{"compound": "SnSiTe", "space_group": "P4/nmm", "method": "DFT-LDA", "electronic density of states near the Fermi level (within about 0.4 eV) [states/eV per atom]": 0.406}
{"compound": "Hf2Ta3C5", "space_group": "R-3m, No. 166", "system": "O_C (site 2 of 3), 20% O substitution", "method": "DFT (r2SCAN)", "electronic density of states near the Fermi level (within about 0.4 eV) [states/eV per atom]": 0.343}
{"compound": "Rh2As", "space_group": "Fm-3m, No. 225", "system": "neutral As_Rh, simulation box of 24 atoms", "method": "DFT (r2SCAN)", "electronic density of states near the Fermi level (within about 0.4 eV) [states/eV per atom]": 0.319}
{"compound": "NbWSe2Te2", "space_group": "P-6m2", "system": "neutral Cu interstitial, 24-atom cell", "method": "rev-vdW-DF2", "remark": "doubtful", "electronic density of states near the Fermi level (within about 0.4 eV) [states/eV per atom]": 0.350}
{"compound": "LaIrSi3", "space_group": "I4mm, No. 107", "method": "BLYP", "electronic density of states near the Fermi level (within about 0.4 eV) [states/eV per atom]": 0.315}
{"compound": "Pt3Li3ZnGe", "space_group": "Pmm2, No. 25", "method": "DFT (PBE)", "electronic density of states near the Fermi level (within about 0.4 eV) [states/eV per atom]": 0.382}
{"compound": "Sm-type lithium metal", "method": "DFT (PBEsol)", "electronic density of states near the Fermi level (within about 0.4 eV) [states/eV per atom]": 0.451}
{"compound": "Hf2Ge", "space_group": "I4/mcm, No. 140", "method": "DFT (PBE)", "electronic density of states near the Fermi level (within about 0.4 eV) [states/eV per atom]": 0.427}